{"compound": "rhombohedral mercury rhodium tantalum oxide Hg₂RhTaO₆", "space_group": "R3̄", "method": "r²SCAN", "average volume per atom [Å^3/atom]": 11.9}
{"compound": "tetragonal mercury iron selenide HgFe₂Se₄", "space_group": "I4̄", "method": "r²SCAN+rVV10", "average volume per atom [Å^3/atom]": 24.9}
{"compound": "orthorhombic FeSeBr", "space_group": "Pca2₁", "method": "r²SCAN+rVV10", "average volume per atom [Å^3/atom]": 26.8}
{"compound": "rhombohedral Sn₅Sb₂Te₈", "space_group": "R3̄m", "method": "r²SCAN+rVV10", "average volume per atom [Å^3/atom]": 32.4}
{"compound": "Zr4W3", "space_group": "P6/mmm", "method": "GGA-PBE", "average volume per atom [Å^3/atom]": 19.9}
{"compound": "KTa(BO3)2", "space_group": "R-3m", "method": "r²SCAN", "average volume per atom [Å^3/atom]": 12.6}
{"compound": "Sc2SI2", "space_group": "R-3m", "method": "r²SCAN+rVV10", "average volume per atom [Å^3/atom]": 26.1}
{"compound": "V₂SnC MAX phase", "method": "GGA-PBE", "average volume per atom [Å^3/atom]": 13.7}
{"compound": "orthorhombic strontium beryllium arsenide Sr₂BeAs₂", "space_group": "Ibam", "method": "GGA-PBE", "average volume per atom [Å^3/atom]": 25.3}
{"compound": "CsAu2Bi", "space_group": "P4/nmm", "method": "r²SCAN+rVV10", "average volume per atom [Å^3/atom]": 34.1}
{"compound": "tetragonal intermetallic YPt₄Al₄", "space_group": "P4/nmm", "method": "r²SCAN", "average volume per atom [Å^3/atom]": 16.6}
{"compound": "trigonal AlMoO₄(IO₃)", "space_group": "P3", "method": "r²SCAN+D4", "average volume per atom [Å^3/atom]": 15.3}
{"compound": "rhombohedral copper hafnium nitride CuHf₂N₃", "space_group": "R3̄m", "method": "r²SCAN", "average volume per atom [Å^3/atom]": 12.9}
{"compound": "monoclinic PdPO₄", "space_group": "C2/c", "method": "r²SCAN", "average volume per atom [Å^3/atom]": 11.4}
{"compound": "monoclinic lithium tungsten sulfide LiWS₂", "space_group": "P2₁/m", "method": "r²SCAN", "average volume per atom [Å^3/atom]": 15.3}
{"compound": "rhombohedral calcium nickel manganese oxide CaNi₃Mn₄O₈", "space_group": "R3̄m", "method": "r²SCAN", "average volume per atom [Å^3/atom]": 10.4}